TaZr4HfN6 (space group P3m1) | r2SCAN+SOC | formation energy from the elements -1.8 eV atom⁻¹